Calculated properties

compound; space group; case; theory; theoretical smallest direct gap [eV]
GeSiO4; P63; at 9 GPa; PBEsol; 4.575
In3P2As; P3m1; -; HSE06; 0.748
TaSbO5; Cmcm; -; mBJ; 3.631
SnSSe; -; sheet; HSE03; 2.010